| Compound | Theory | Remark | Hopping diffusion barrier in the easiest direction [eV] |
|---|---|---|---|
| single Mo adatom on Cu(111) with Ga in a quarter of its top layer | DFT (PBEsol) | not checked against measurements; the added element's arrangement is assumed | 0.119 |